The neutral Se vacancy (next to 4 Ca) in BaCa2ZnSe4 (Cmcm) (32-atom cell, from the pure elements) was studied in DFT-HSE06 (remark: doubtful: it includes the strain energy of another functional's geometry), where its formation energy E_f equals 4.87 eV.

Within DFT-HSE06, MoNi3 (10-10) (P63/mmc) (13.0 Å film) (remark: doubtful: it includes the strain energy of another functional's geometry) is found to have a surface energy σ of 2.43 J m-2.

A Cu-on-Cd substitution (site 2 of 2) in CdZnO2 (Cm) (12.5% Cu) was studied in DFT-PBEsol, where its total spin magnetic moment of the cell equals 1.073 μB and its largest single-site spin moment (m_max) equals 0.568 μB.

A sheet of Sc2Se3 (P-3m1) (1 layer) was studied in PET-OMAD-S+D3(BJ) (machine-learned potential), where its heat of formation equals -1.58 eV atom⁻¹.

HfTi2GeO8 (Cmmm) was studied in DFT-r2SCAN, where its strong optical absorption onset E_onset at 10 μm⁻¹ equals 3.531 eV, its power reflection coefficient at 589 nm equals 18.12 %, its index of refraction at 589 nm equals 2.482, its k (589 nm) equals 0.000, its index of refraction at 193 nm equals 2.500 and its k (193 nm) equals 1.054.

Within PBEsol+DMFT, Fe5Ga (C2/m) is found to have a largest screened d-shell local moment in the paramagnetic phase of 2.227 μB and a max. d-shell μ_inst of 2.564 μB.

An Ag-on-Ni substitution in Y12Ni6Sn (Im-3) (1 in 12) was studied in DFT-r2SCAN, where its substitutional energy equals 0.49 eV.

Within DFT (LDA), Sb substituting for Se (site 1 of 4) in Zn3Ga2Se6 (R3) (1 in 18) (remark: doubtful: it includes the strain energy of another functional's geometry) is found to have a substitutional energy of 2.20 eV.